formula & system & theory & remark & result \\
\hline
free-standing (001) slab of antipolar orthorhombic (Pbca) Hf$_{0.5}$Zr$_{0.5}$O$_2$ with 6 cation layers & indexed on a 10.0 × 5.2 × 5.1 Å cell, Hf and Zr in alternate planes, bare, doped with 1 La for Hf and 1 interstitial H per 53 Å² cell, dopants in the middle layers & PBEsol on r²SCAN+rVV10 geometries & not checked against measurements; includes a rearrangement of a face & energy of solution of hexagonal La$_2$O$_3$ with uptake of H$_2$O and formation of monoclinic HfO$_2$ 0.325 eV per La; abs. change in face-to-face E$_{vac}$ offset (doped vs. undoped) 0.18 eV \\
a free-standing (001) film of 6 cation layers cut from antipolar orthorhombic (Pbca) ZrO2 & indexed on a 10.1 × 5.3 × 5.1 Å cell, bare, doped with 1 La for Zr and 1 interstitial H per 53 Å² cell, dopants in the second cation layer & PBEsol on r²SCAN+rVV10 geometries & not checked against measurements & energy of solution of hexagonal La$_2$O$_3$ with uptake of H$_2$O and formation of monoclinic ZrO$_2$ -0.696 eV per La; change in vacuum-level discontinuity on dopant incorporation (surface near the dopants minus remote surface) 0.07 eV \\